Simulation summary

crystal  system  theory  remark  result
W(110) with adsorbed C₂H₂  -  detailed balance with unit sticking on RPBE//rev-vdW-DF2  the same calculation in rev-vdW-DF2 missed its lab check on binding energies  desorption rate constant at 200 °C, log10(k/s⁻¹) -23.3; desorption rate constant at 300 °C, log10(k/s⁻¹) -16.2; desorption rate constant at 400 °C, log10(k/s⁻¹) -11.3
interstitial O₂ in amorphous Ga-Zn-O (Ga:Zn = 1:5)  at a site beside a void where it rests at charge 0 as a triplet O2 molecule, with O bonded to Zn at 2.44 Å, and O bonded to Zn at 2.40 Å  r2SCAN  a learned potential made the glass; not checked against measurements, and a related check on crystals missed; one site in one model  transition level ε(-2/0) measured down from the CBM 0.66 eV; transition level ε(-1/0) measured down from the CBM 0.68 eV; transition level ε(-2/-1) measured down from the CBM 0.63 eV